Calculated properties

TaNb2AsO10 (space group Pm), at 4 GPa by r2SCAN meta-GGA => orientationally averaged effective hole mass (harmonic average) 1.681 m₀
beta-germanium nitride, +2% biaxial strain in the (0001) plane by GGA-PBE (remark: doubtful) => orientationally averaged effective hole mass (harmonic average) 3.063 m₀